Calculations on Pu3MgRb2O12 (P-1) with r2SCAN+U yield a nearest neighbours (Pu–O) of 1.83 Å, a nearest neighbours (Mg–O) of 2.04 Å and a nearest neighbours (Rb–O) of 3.20 Å.
With r²SCAN, we obtain for Sc6MgAl5 (Cmmm) a nearest neighbours (Sc–Al) of 2.91 Å and a nearest neighbours (Sc–Mg) of 2.97 Å.